Computed values

CH₂CH₂I adsorbate on the Ir(111) slab with a pre-existing adlayer of 1.9 Cp rings/nm², slab area 1.61 × 10⁻¹⁴ cm² per cell / rev-vdW-DF2 (remark: the layer has a lower arrangement that the search missed) / shortest bond from adsorbate C to surface Ir: 2.13 Å / shortest bond from adsorbate I to surface Ir: 2.66 Å / longest C-H bond length within the adsorbate: 1.11 Å / C-C bond length within the adsorbate: 1.50 Å / C-I bond length within the adsorbate: 2.22 Å